ScNbSi (I4/mmm) by SevenNet-0 (machine-learned potential) -> formation energy -0.70 eV per atom
CoPd2 (001) surface (I4/mmm), 22.2 Å thick layer by DFT (PBEsol) -> work function 4.97 eV
HfZrNbN2 (R3m), B replacing N (BN) (next to 3 Hf and 3 Zr), dopant: B, 25% by HSE03 -> density of states within about 0.4 eV of the Fermi level 0.374 states/eV per atom
Mg4RhCu3 (P4/mmm), neutral H interstitial (H_i), cell size N_atoms = 32 by DFT (PBEsol) -> density of states within about 0.4 eV of the Fermi level 0.377 states/eV per atom
MgZn6O7 (Cm), neutral O vacancy (site 2 of 7), 28-atom cell by hybrid DFT (HSE06) -> computed widest gap near the Fermi level 2.585 eV, computed gap between filled and empty levels 2.585 eV
Co3IrAl4 (Pmmm) by DFT (LDA) (remark: doubtful: it includes the strain energy of another functional's geometry) -> formation energy -0.74 eV per atom
In3Au2Sb2P3 (Cm) by WC -> density of states within about 0.4 eV of the Fermi level 0.480 states/eV per atom
Ba4AsSe2 (110) surface (Cmcm), 8.7 Å thick layer by r²SCAN+SOC (remark: doubtful: it includes the strain energy of another functional's geometry) -> surface energy 0.46 J/m²